Calculated properties

CeAsOSe2 [P21/m] / HSE06 / size of the largest magnetic moment inside any cerium atomic sphere: 0.90 μ_B
Zr3Cu4Sn4 [No. 121] / r²SCAN / N(EF) including spin-orbit coupling: 0.03 per eV per atom
LaY6In [P4/mmm] / r²SCAN (remark: metallic, and in good metals electrons carry most of the heat) / Pugh's ratio B/G: 1.59 / compressional wave velocity: 3.78 km/s / transverse sound velocity: 2.21 km/s / Debye sound velocity vD: 2.45 km/s / Debye temperature (ΘD): 230 K / minimum phonon thermal conductivity: 0.45 W/m·K
LaMg2PtGa [I4mm] / r²SCAN / calculated band gap: 0.0 eV
VMnRu2 [No. 123] / r²SCAN / mean V Bader volume: 9.0 Å³ / mean Mn Bader volume: 10.6 Å³ / mean Ru Bader volume: 17.3 Å³
Heusler Rh2MnAl / r²SCAN / imaginary dielectric function ε2 (interband only) at 3 eV: 13 / imaginary dielectric function ε2 (interband only) at 5 eV: 7.0
Ce2I3Cl3 [No. 174] / HSE06 / size of the largest magnetic moment inside any cerium atomic sphere: 1.00 μ_B
C14H13N5O5 [No. 2] / r²SCAN+rVV10 / hole effective mass mh* at 15° from the (001) normal: 1.1 m0 / effective mass of holes at 8° to the ac-plane normal: 12 m0 / hole effective mass mh* at 14° from [100]: 32 m0